formula; system; functional; result
product complex for the gas-phase ligand-exchange reaction WOF4 + Al(CH3)2Cl → WOClF3 + Al(CH3)2F; S = 0; ωB97X-V; "W-F bond length (bond that breaks during the reaction) 2.19 Å; Mayer bond order of the reaction's scissile W–F bond 0.33; Al-Cl bond length (bond that breaks during the reaction) 4.81 Å; Mayer bond order of the reaction's scissile Al–Cl bond 0.00; W-Cl internuclear distance for the bond formed in going from reactants to products 2.24 Å; Mayer bond index of the W-Cl bond that the reaction creates 1.19"
transition state of the gas-phase ligand exchange WOF4 + SiH3N(CH3)2 → WO(N(CH3)2)F3 + SiH3F; singlet-state reaction; ωB97X-V; "length of the breaking W–F bond 2.20 Å; MBO of the breaking W–F bond 0.30; length of the breaking Si–N bond 2.07 Å; MBO of the breaking Si–N bond 0.56; d(W–N) of the forming bond 2.12 Å; Mayer bond order of the incipient W···N bond 0.69"